According to r2SCAN+rVV10, polar orthorhombic (Pca21) HfO2 with La on 6.25% of the cation sites and P on 6.25% of the cation sites (stress-free, one quasi-random Hf28La2P2O64 cell) (remark: the polar phase is strongly distorted) has an average Bader charge per La atom of 2.16 e, an average Bader charge per Hf atom of 2.73 e, an average Bader charge per P atom of 3.86 e and an average Bader charge per O atom of -1.38 e.

According to r2SCAN+rVV10, monoclinic (P21/c) Hf0.5Zr0.5O2 where La occupies 6.25% of the cation sites and Cl occupies 3.12% of the anion sites (unstressed, disorder represented by a single Hf15Zr15La2O62Cl2 quasirandom cell) has an average Bader charge per La atom of 2.15 e, an average Bader charge per Hf atom of 2.71 e, an average Bader charge per Zr atom of 2.67 e, an average Bader charge per O atom of -1.35 e and an average Bader charge per Cl atom of -0.71 e.

According to r2SCAN+rVV10, antipolar orthorhombic (Pbca) ZrO2 with La on 6.25% of the cation sites and Nb on 6.25% of the cation sites (clamped to the polar phase's (001) plane at +2% biaxial strain, in its own lowest orientation, one quasi-random Zr28La2Nb2O64 cell) has an average Bader charge per La atom of 2.16 e, an average Bader charge per Zr atom of 2.69 e, an average Bader charge per Nb atom of 2.87 e and an average Bader charge per O atom of -1.33 e.

At the r2SCAN+rVV10 level, La,V-codoped polar orthorhombic HfO2 (Pca2₁) with 3.12% La and 3.12% V on the cation sites (unstressed, disorder represented by a single Hf30LaVO64 quasirandom cell) shows an average Bader charge per La atom of 2.15 e, an average Bader charge per Hf atom of 2.73 e, an average Bader charge per V atom of 2.36 e and an average Bader charge per O atom of -1.35 e.

According to r2SCAN+rVV10, vacancy-compensated La-doped Pca2₁ HfO2 (La on 12.5% of cation sites, vacancies on 3.12% of O sites) with the dopants filling adjacent cation planes normal to b in turn (Hf28La4O62 periodic cell, no epitaxial constraint, relaxed lattice) has an average Bader charge per La atom of 2.13 e, an average Bader charge per Hf atom of 2.72 e and an average Bader charge per O atom of -1.37 e.

At the r2SCAN+rVV10 level, polar orthorhombic (Pca21) Hf0.5Zr0.5O2 with La on 9.38% of the cation sites and V on 9.38% of the cation sites (stress-free, one quasi-random Hf13Zr13La3V3O64 cell) (remark: the polar phase is strongly distorted) shows an average Bader charge per La atom of 2.15 e, an average Bader charge per Hf atom of 2.72 e, an average Bader charge per Zr atom of 2.68 e, an average Bader charge per V atom of 2.34 e and an average Bader charge per O atom of -1.31 e.